Calculated properties

1. V_O defect in amorphous In-Ga-Zn oxide, In/Ga/Zn = 2/1/2, simulation cell of 161 atoms, sample ID 5: HSE06 (relaxed in HSE06) (remark: a learned potential made the glass; not checked against measurements; the RPA puts such levels lower in energy; corrected for the glass's own relaxation) transition level below conduction band (+2/0, between each charge's most stable site) -0.30 eV
2. OH-terminated amorphous SiO<sub>2</sub> (4.1 OH nm⁻²), etch step (*O)3SiF + PF3(g) → (*O)2SiF2 + *OPF2 (PF3 breaking the Si-O back bond), fourfold-coordinated Si, initially 1.58 Å from F and 1.60/1.61/1.63 Å from its O neighbors, 1.63 Å bond dissociates, 1.45 nm² simulation cell: r²SCAN+rVV10 (remark: this method missed its lab check on barriers; one patch of a glass that a learned potential made; one site of one small amorphous model; the reference surface relaxed to a lower form; the surface is metastable, as it has a lower form) activation barrier (from the adsorbed state) 2.00 eV, transition-state energy (relative to the separated reactants) 1.55 eV, reverse barrier 2.84 eV, overall barrier (largest rise from any state to a later one) 2.00 eV
3. Ni2Zn3Ge in Fd-3m, r2SCAN structure: r²SCAN + spin-orbit coupling + Boltzmann transport with a constant mean free path (remark: the same calculation in r2SCAN missed its lab check) ordinary weak-field Hall coefficient at 295 K (negative if electron-like) 2.29 ×10⁻¹⁰ m³/C
4. gas-phase reaction SnMe3(NCO) → SnMe3 + NCO: PBE0-D3(BJ) (remark: not checked against measurements) bond dissociation enthalpy at 298 K 400.9 kJ/mol, reaction entropy at 298 K and 1 bar 149 J/(mol K)